Simulation summary

optB86b-vdW gives Rh5Cr3 (Amm2) (remark: doubtful: the result may owe much to the strain of another method's geometry) a DOS near EF (about ±0.4 eV) of 1.211 states/eV per atom.

r²SCAN+D3(BJ) predicts that a neutral S vacancy (next to 1 Hf and 2 V) in Hf3VS2Se6 (Cm) (36-atom cell) has a DOS near EF (about ±0.4 eV) of 0.146 states/eV per atom, a spin polarisation of the electronic states near the Fermi level of 93.76 %, a net μ_spin per cell of 5 Bohr magnetons and a largest single-site spin moment (m_max) of 1.956 Bohr magnetons.

HSEsol gives nickel substituting for ruthenium (NiRu) in Ru2LaMgGe2 (P4mm) (substitution level 1/8) a DOS near EF (about ±0.4 eV) of 0.346 states/eV per atom.

optB88-vdW gives a neutral strontium-on-platinum antisite defect (SrPt) (site 1 of 3) in InZn3Pt4Sr2 (P-4m2) (30-atom supercell) a DOS near EF (about ±0.4 eV) of 0.419 states/eV per atom.

DFT-LDA predicts that a neutral silver-on-scandium antisite defect (AgSc) in Ag4HfSc (P4/mmm) (24-atom supercell) has a DOS near EF (about ±0.4 eV) of 0.514 states/eV per atom.

BEEF-vdW predicts that Co2YBaO5 (P4/mmm) has a DOS near EF (about ±0.4 eV) of 0.757 states/eV per atom, a spin polarisation of the electronic states near the Fermi level of -48.95 % and a largest single-site spin moment (m_max) of 1.917 Bohr magnetons.

DFT (PBEsol) gives a neutral hafnium interstitial (Hf_i) in HfLaBa2O6 (C2/m) (30-atom supercell) (remark: doubtful: the average over energy may be far from the value at the Fermi level itself, and can even change the other way) a DOS near EF (about ±0.4 eV) of 0.092 states/eV per atom.

v2-sregTM gives sulfur substituting for phosphorus (SP) (site 1 of 3) in RhIr3Ca2P4 (C222) (substitution level 1/12) a DOS near EF (about ±0.4 eV) of 0.438 states/eV per atom.

HSE06 hybrid DFT gives Ge10Si3C3 (P3m1) a DOS near EF (about ±0.4 eV) of 0.072 states/eV per atom.

LAK predicts that D019 WIr3 (P63/mmc) has a DOS near EF (about ±0.4 eV) of 0.523 states/eV per atom.

OFR2 predicts that Ga6Pt4La (P-6m2) has a DOS near EF (about ±0.4 eV) of 0.379 states/eV per atom.

BEEF-vdW gives Ti3W (Cmcm) a DOS near EF (about ±0.4 eV) of 1.563 states/eV per atom.